a-InGaZnO$_4$ (cooling rate 3 K/ps), O atom (bonded to 1 In, 1 Ga and 2 Zn; 2.91 Å from the defect) at an O vacancy holding one H (charge +1; as H on metal; the missing O was bonded to 1 In, 1 Ga and 2 Zn; nearest metals Zn at 1.8 Å, In at 2.2 Å, Zn at 2.3 Å, Zn at 3.0 Å and Ga at 3.1 Å); HSE06 on r²SCAN geometries (remark: such values missed their lab check; a learned potential made the glass); quadrupole coupling C_Q of ¹⁷O -1.61 MHz
amorphous In-Ga-Zn oxide (In:Ga:Zn = 1:1:2), O atom (bonded to 1 In, 1 Ga and 1 Zn; 2.61 Å from the defect) at interstitial H (charge +1; as a hydroxyl; nearest metals Zn at 2.5 Å, Zn at 2.6 Å, In at 2.7 Å, In at 2.8 Å and Ga at 2.9 Å); r2SCAN meta-GGA (remark: such values missed their lab check; a learned potential made the glass; includes a lasting rearrangement of the glass); quadrupole coupling C_Q of ¹⁷O 5.60 MHz; field-gradient asymmetry η 0.48